Computed values

Calculations on monoclinic Co$_2$Pt$_2$NiAl (C2/m) with r2SCAN (remark: doubtful: the cells may be in different spin or electronic states, so their differences needn't come from the stated change) yield a total magnetic moment per atom of 0.7 Bohr magnetons per atom.